Computed values

formula; symmetry; system; functional; remark; net unpaired spin inside the atomic Voronoi polyhedron [electrons]
4H-SiC; -; silicon-site magnesium adjacent to silicon-site phosphorus (Mg_Si–P_Si), 4H polytype, charge 0, spin 1/2, on the quasi-cubic site of Si and the quasi-cubic site of Si, about C1 symmetry, nucleus: C with 4 Si at 1.88 to 1.90 Å, 2.88 Å from the atom with the most spin; r2SCAN on HSE06 geometries; -; 0.057
Si; -; substitutional bismuth atom adjacent to a monovacancy (Bi_Si–V_Si), charge 0, spin 1/2, about Cs symmetry, nucleus: Si with 3 Si at 2.34 to 2.36 Å, with the most spin, mean of 2 alike; PBEsol on HSE06 geometries; "the ground state is unsure; may be spin-contaminated"; 0.263
baddeleyite-type HfO2; -; hafnium-site tantalum adjacent to hafnium-site yttrium (Ta_Hf–Y_Hf), charge -1, spin 1/2, about C1 symmetry, nucleus: Hf with 7 O at 2.04 to 2.24 Å, 3.41 Å from the atom with the most spin; r2SCAN on HSE06 geometries; -; 0.011
hexagonal La2O3; P-3m1; vanadium (V, which isn't a vacancy) on La's site, charge +1, spin 1/2, about Cs symmetry, nucleus: La with 7 O at 2.36 to 2.64 Å, 4.0 Å from the atom with the most spin, mean of 2 alike; HSE06 hybrid DFT; -; 0.000
GaAs; -; tungsten interstitial (W_i), charge +2, spin 1, about C3v symmetry, nucleus: W with 4 Ga at 2.56 to 2.69 Å and 6 As at 2.78 to 2.85 Å, part of the defect and with the most spin; DD-PBE0 on HSE06 geometries; -; 1.315
ordered Hf0.5Zr0.5O2; Pc, #7; zirconium-site aluminum adjacent to hafnium-site tungsten (Al_Zr–W_Hf), polar orthorhombic phase, Hf and Zr in alternate (001) planes, charge +2, spin 1/2, about C1 symmetry, nucleus: Hf with 7 O at 2.00 to 2.31 Å, 2.28 Å from the atom with the most spin; DD-PBE0 on HSE06 geometries; -; -0.006